The reaction O-ZnMe* + NH3 → O-Zn(NH2)* + CH4 (co-reactant's ligand exchange; following O-H* + ZnMe2 → O-ZnMe* + CH4; the grafted Zn is bonded to one O of the surface) on low-cristobalite SiO2(101) carrying 4.9 single (Q³) SiOH groups per 100 Å² (lateral cell size 1.63 nm²) was studied in HSE06-D3(BJ)//r²SCAN+rVV10 (remark: not checked against measurements), where its adsorption energy before reaction (negative if bound) equals -0.92 eV, its reaction energy (from the separated reactants to the separated products) equals -0.25 eV, its reaction energy (from the separated reactants to the separated products, at the best site found) equals -0.55 eV, its reaction energy (from the separated reactants to the adsorbed products, before desorption) equals -0.36 eV and its desorption energy of the gaseous product equals 0.11 eV.